{"compound": "bare TiN(100) versus amorphous SiO2 with 4.1 OH per nm²", "system": "initial uptake of bis(acetylacetonato)dicarbonylruthenium with no inhibitor, precursor at 10 Pa", "method": "transition-state theory on rev-vdW-DF2//r2SCAN+rVV10 (no better than guessing on published processes)", "remark": "this method missed its lab check on sticking probabilities; first steps on ideal surfaces, not a film's selectivity; one patch of a glass that a learned potential made; the limits are for a further step that takes 1 s or no time; the slab has a lower form; this approach missed its lab check on selectivity; uptake on SiO2 is rough; uptake on TiN(100) may be too high", "lower-bound estimate of the decadic logarithm of the uptake-rate ratio of TiN(100) to SiO2 at 150 °C": 6.8, "upper end of the estimated range of log10 of the TiN(100)-to-SiO2 uptake rate ratio at 150 °C": 12.8}